Calculated properties

CH₃C(CH₃)OH* dissociation to CH₃C(CH₃)O* + H* at the (110) surface of molybdenum / r2SCAN+rVV10//rev-vdW-DF2 (remark: not checked against measurements) / ΔE_rxn (species adsorbed separately) -1.46 eV